[PBEsol] NbSnZr in I4/mmm, +2% biaxial strain in the (110) plane: volume = 21 Å3/atom
[r2SCAN] C3Nb4Zr2 in P-3m1: volume = 15 Å3/atom
[r2SCAN] SiTi6Zn in Pm-3: volume = 16 Å3/atom
[r2SCAN] C3GeSi4 in I-42m, at 5 GPa: volume = 12 Å3/atom